Simulation summary

Compound  Space group  Case  Method  Remark  Result
tetragonal CaMg₄Au₂  P4₂/mnm  B interstitial (Bᵢ)  r²SCAN  -  binding energy of a single interstitial B atom -1.95 eV; ΔV on adding one B atom 10.0 Å^3; net spin moment change of the simulation cell after inserting one boron atom 0.00 μ_B
orthorhombic Ni₄GaGe  Cmcm  B interstitial (Bᵢ)  r²SCAN  -  binding energy of a single interstitial B atom -0.33 eV; ΔV on adding one B atom 5.4 Å^3; net spin moment change of the simulation cell after inserting one boron atom 0.00 μ_B
MAX-phase Ta₂GaC  -  B interstitial (Bᵢ)  r²SCAN  -  binding energy of a single interstitial B atom -1.08 eV; ΔV on adding one B atom -0.8 Å^3; net spin moment change of the simulation cell after inserting one boron atom 0.00 μ_B
rhombohedral HgCdTe₂  R3m  B interstitial (Bᵢ)  r2SCAN+rVV10  -  binding energy of a single interstitial B atom -2.96 eV; ΔV on adding one B atom 4.6 Å^3; net spin moment change of the simulation cell after inserting one boron atom 0.00 μ_B
cubic Ta₃Al₂N  P4₁32  B interstitial (Bᵢ)  r²SCAN  with one N atom pushed out of its site  binding energy of a single interstitial B atom -1.93 eV; ΔV on adding one B atom 11.0 Å^3
tetragonal Hf₃Si  P4₂/n  B interstitial (Bᵢ)  r²SCAN  -  binding energy of a single interstitial B atom 0.14 eV; ΔV on adding one B atom 6.0 Å^3; net spin moment change of the simulation cell after inserting one boron atom 0.00 μ_B
orthorhombic Ta₃GaC  Cmcm  B interstitial (Bᵢ)  r²SCAN  -  binding energy of a single interstitial B atom -1.63 eV; ΔV on adding one B atom 8.7 Å^3; net spin moment change of the simulation cell after inserting one boron atom 0.00 μ_B
tetragonal Ti₄TaN₄  I4/m  B interstitial (Bᵢ)  r²SCAN  -  binding energy of a single interstitial B atom 1.06 eV; ΔV on adding one B atom 4.8 Å^3; net spin moment change of the simulation cell after inserting one boron atom 0.00 μ_B
orthorhombic ZrTi₄N₆  Cmcm  B interstitial (Bᵢ)  r²SCAN  -  binding energy of a single interstitial B atom 0.20 eV; ΔV on adding one B atom 1.5 Å^3; net spin moment change of the simulation cell after inserting one boron atom 0.00 μ_B
orthorhombic LaNi₅Ge₃  Cmcm  B interstitial (Bᵢ)  r²SCAN  -  binding energy of a single interstitial B atom -1.02 eV; ΔV on adding one B atom 7.6 Å^3; net spin moment change of the simulation cell after inserting one boron atom 0.00 μ_B
cubic ErNi₄In  F-43m  B interstitial (Bᵢ)  r²SCAN  4f moments left out  binding energy of a single interstitial B atom -0.96 eV; ΔV on adding one B atom 15.4 Å^3; net spin moment change of the simulation cell after inserting one boron atom 0.00 μ_B
tetragonal Hf₂TiN₃  I4/mmm  B interstitial (Bᵢ)  r²SCAN  with the framework broken  binding energy of a single interstitial B atom -3.23 eV
monoclinic VP₄  C2/c  B interstitial (Bᵢ)  r²SCAN  with the framework broken  binding energy of a single interstitial B atom -2.09 eV
tetragonal TiPt₆Ga  P4/mmm  B interstitial (Bᵢ)  BEEF-vdW  -  binding energy of a single interstitial B atom -0.22 eV; ΔV on adding one B atom 12.0 Å^3; net spin moment change of the simulation cell after inserting one boron atom 0.00 μ_B
monoclinic HfZr₅N₅  C2/m  B interstitial (Bᵢ)  r²SCAN  -  binding energy of a single interstitial B atom 1.51 eV; ΔV on adding one B atom 4.5 Å^3; net spin moment change of the simulation cell after inserting one boron atom 0.00 μ_B
monoclinic MgSi  P2₁/m  B interstitial (Bᵢ)  r²SCAN  with the framework broken  binding energy of a single interstitial B atom -1.20 eV